First-principles data

HfWO4 (hafnium tungsten oxide) (Pc), uniaxial ε_[001] = +3%, ε_⊥ = 0
functional: DFT (r2SCAN)
theoretical bandgap energy: 0.00 eV

ordered WSe1.5Te0.5, freestanding sheet, uniaxial strain ε_yy = -3%, y in-plane and ⊥ shortest lattice vector
functional: DFT-PBEsol
theoretical bandgap energy: 1.43 eV

Hf3TiO8 (P-4m2), on the lattice of Hf3ZrO8
functional: DFT-PBE
theoretical bandgap energy: 2.14 eV

ZnHgTe2 (P-4m2), +1.5% biaxial strain in the (001) plane, other dimensions held
functional: WC
remark: doubtful: so small a gap may close between the k-points
theoretical bandgap energy: 0.03 eV

Al3GaP2N6 (P3m1), with the lattice vectors of GaAl3B2N6
functional: DFT-PBE
theoretical bandgap energy: 0.00 eV

FeOCl-type ZrNBr, (001) biaxial strain, ε = -1.6%
functional: LAK
theoretical bandgap energy: 2.56 eV

orthorhombic ZnSiN2, sheared by +6.75% between the [010] and [001] axes
functional: HSE06@PBE
theoretical bandgap energy: 4.49 eV

KBiTe2 (potassium bismuth telluride) (R-3m)
functional: HSE06@PBE
theoretical bandgap energy: 1.56 eV